compound  case  functional  remark  ¹¹⁵In NMR quadrupolar coupling parameter C_Q [MHz]
glassy InGaZnO4  In atom (bonded to 5 O; 3.24 Å from the defect) at interstitial H (charge -1; as a hydroxyl; nearest metals Zn at 2.4 Å, In at 2.6 Å, In at 2.6 Å, Zn at 2.8 Å and In at 3.2 Å)  HSE06 on r2SCAN geometries  such values missed their lab check, which had only other elements; a learned potential made the glass; it may ionize in a larger cell; metals trap two of the electrons, and in HSE06 such forms are almost never as stable as charge +1; includes a lasting rearrangement of the glass  94